DFT results

Task: estimate the DFT (PBEsol) result for RuLaSr₂O₆ (space group R3̄, #148).
Answer: net spin moment 0.30 μB per atom

Task: estimate the PBE+D3(BJ) result for Ag2Ga2SSe3 (space group P3m1).
Answer: mass density 5.480 g/cm³, average nearest-neighbor distance 2.496 angstrom, cell parameter a 3.967 angstrom, cell length c 13.88 angstrom and average Ag-site bond length (4 nearest neighbors) 2.464 angstrom